First-principles data

Compound	Space group	Functional	Result
Cd3GaN	Pm-3m	PET-OMAD-S (machine-learned potential)	shear modulus (Hill average) 14.96 GPa; Young's modulus (Hill average) 42.03 GPa; elastic constant C11 104.0 GPa; elastic constant C12 58.21 GPa; elastic constant C44 11.18 GPa; Poisson's ratio (Hill average) 0.405
ordered GaAs0.8Sb0.2	R3m	GGA-PBEsol	theoretical band gap 0.00 eV